DFT results

hydroxylated monoclinic ZrO2(-111) surface (4.5 bridging OH/nm²), surface Zr atom (bonded to 6 O and H; 1.3 Å below the adsorbate-free surface's top heavy atom) beside reacted B2H6 (rearranged), adsorbate coverage of 0.75 per nm²; PBEsol ΔSCF on r²SCAN+rVV10 geometries (remark: its lab check passed, but had no case like this; its calibration, in a metal, may not carry over; other products may be lower; less sure for a transition metal in a compound); Zr 3d5/2 core-electron binding energy (CEBE) from the adsorbate-free substrate's vacuum level on a scale anchored to one measured line: 186.16 eV